DFT results

HSE06 gives the (001) surface of IrSrSi in P2_13, cubic (t_film = 12.9 Å) a calculated band gap of 0.00 eV.

r²SCAN predicts that GaCo6Fe5 in Immm, orthorhombic has a magnetic moment of 2.06 μB/atom.

r²SCAN gives Mn2Pd6Ag in C2/m (remark: not the ground state) a minimum nearest-neighbour distance of 2.713 Å.

HISS gives anti-CdI2-type dititanium monoxide an average DOS within approximately ±0.4 eV of the Fermi level of 0.230 states/eV per atom.

HSE06 predicts that the (11-20) surface of YLaPS in R3m, rhombohedral (t_film = 4.0 Å) (remark: doubtful: it includes the strain energy of another functional's geometry) has a surface energy σ of 1.12 J m⁻².

GGA-PBEsol predicts that the (11-20) surface of Pd2PtTe3Se3 in P3m1, trigonal (t_film = 5.9 Å) has an average DOS within approximately ±0.2 eV of the Fermi level of 0.313 states/eV per atom.

HSE06 predicts that aurous iodide in Fddd, orthorhombic has a calculated largest energy gap near the Fermi level of 2.649 eV and a calculated E_gap (HOMO-LUMO) of 2.649 eV.

HSE06 predicts that Ag3AlGa2S6 in P31m has a bulk modulus K of 79 GPa.